PET-MAD-S 1.6 (machine-learned potential) run on IrGe2 in C2/m, neutral Ir-on-Ge antisite (5-fold site), 36-atom cell, Ge-rich finished: formation energy = 1.79 eV
HSE06 run on cubic Cu₃AsS₄ in P4̄3m, As_S⁰, 32 atoms per supercell, pure elements as reference (remark: doubtful: it includes the strain energy of another functional's geometry) finished: formation energy = 1.43 eV
HSE06 run on orthorhombic IrWHf₂O₈ in Cmm2, Vac_Hf⁰ (site 1 of 2), 24 atoms per supercell, pure elements as reference (remark: doubtful: it includes the strain energy of another functional's geometry) finished: formation energy = 9.95 eV
r2SCAN+D3(BJ) run on TiSn2TaSe8 in C2/m, neutral Sn interstitial, 24-atom cell, from the pure elements finished: formation energy = 0.90 eV
PET-OMat-S (machine-learned potential) run on tetragonal Pd₇MgTe₂ in I4/mmm, Vac_Pd⁰ (8-fold site), 30 atoms per supercell, pure elements as reference finished: formation energy = 0.17 eV
SevenNet-0 (machine-learned potential) run on Hf4Zr3C7 in R-3m, neutral C vacancy (site 4 of 4), 42-atom cell, from the pure elements finished: formation energy = 1.49 eV
r2SCAN+rVV10 run on monoclinic In₅As₃S₃ in Pm, Vac_As⁰ (site 2 of 2), 33 atoms per supercell, pure elements as reference finished: formation energy = 2.67 eV
PBEsol run on cubic Cu₄PdNb in F4̄3m, Vac_Pd⁰, 24 atoms per supercell, pure elements as reference finished: formation energy = 3.27 eV
r2SCAN run on monoclinic In₃Sc₄YN₈ in Pm, Y_In⁰ (site 2 of 3), 32 atoms per supercell, pure elements as reference finished: formation energy = -4.06 eV
PBEsol run on orthorhombic Al₅Ti in Cmmm, Vac_Al⁰ (site 1 of 3), 36-atom simulation cell, Al-rich chemical potentials finished: formation energy = 1.28 eV
PET-OMat-S (machine-learned potential) run on monoclinic Sn₅Ge₄Si₃ in Cm, Si_Sn⁰ (next to 1 Ge, 1 Si and 2 Sn), 36 atoms per supercell, pure elements as reference finished: formation energy = -0.25 eV
r2SCAN run on Ca3Mg7Ag4 in C2/m, neutral Mg vacancy (site 3 of 4), 42-atom cell, from the pure elements finished: formation energy = 1.04 eV
PET-MAD-S 1.6 (machine-learned potential) run on monoclinic In₄Au₃ in C2/m, Vac_In⁰ (10-fold site), 28-atom simulation cell, Au-rich chemical potentials (remark: doubtful) finished: formation energy = 0.33 eV
PBEsol run on tetragonal Zn₅MgO₆ in P4̄m2, Vac_Mg⁰, 48 atoms per supercell, pure elements as reference finished: formation energy = 7.92 eV
PBEsol run on trigonal Ga₃PdRh₂Sc₃ in P31m, Rh_Ga⁰, 27 atoms per supercell, pure elements as reference finished: formation energy = 0.64 eV
PBEsol run on orthorhombic MoWNb₂Si₈ in Cmm2, Hᵢ⁰, 36 atoms per supercell, pure elements as reference finished: formation energy = 0.31 eV
PBEsol run on tetragonal Sn₃InPd₄Ba₂ in P4̄m2, Vac_Pd⁰ (site 2 of 3), 30 atoms per supercell, pure elements as reference finished: formation energy = 1.19 eV
PBEsol run on monoclinic Ga₂AlLi₃O₆ in C2/m, Vac_Li⁰ (site 2 of 2), 36 atoms per supercell, pure elements as reference finished: formation energy = 4.94 eV
HSE06 run on trigonal AlMnTlF₆ in P312, Alᵢ⁰, 27 atoms per supercell, pure elements as reference finished: formation energy = 2.52 eV
r2SCAN+rVV10 run on cubic Ti₄P₃ in I4̄3d, Nᵢ⁰, 28-atom simulation cell, P-rich chemical potentials finished: formation energy = 1.04 eV
PBEsol run on elpasolite-type FeLiK₂F₆, Fᵢ⁰, 30 atoms per supercell, pure elements as reference finished: formation energy = 0.61 eV
HSE06 run on tetragonal AlCu₂Ag in P4mm, Vac_Al⁰, 32 atoms per supercell, pure elements as reference (remark: doubtful: it includes the strain energy of another functional's geometry) finished: formation energy = 1.15 eV
MACE-MPA-0 (machine-learned potential) run on tetragonal Pt₂Ge in I4/mmm, Oᵢ⁰, 24-atom simulation cell, Ge-rich chemical potentials finished: formation energy = 0.72 eV
HSE06 run on tetragonal SnGe₃Si₆ in I4̄m2, Hᵢ⁰, 30 atoms per supercell, pure elements as reference (remark: doubtful: it includes the strain energy of another functional's geometry) finished: formation energy = 1.72 eV